DFT results

Q: What does GGA-PBEsol give for the band of the antisymmetric C-H stretch of CH2 bonded to C and N (one mode per cell) at the reacting site after the step O-H* + Hf(NEt2)4 → O-Hf(NEt2)3* + HNEt2 on α-cristobalite SiO2(101) with a single-silanol density of 4.9 nm⁻² (A_cell = 1.6 nm²) (remark: the product may have lower forms)?
A: The mean length of the stretching bonds is 1.106 Å.